adsorbed NH₃ on bare Cu(111), 1.14 intact molecules per nm² by RPBE → shortest bond from adsorbate N to surface Cu 2.19 angstrom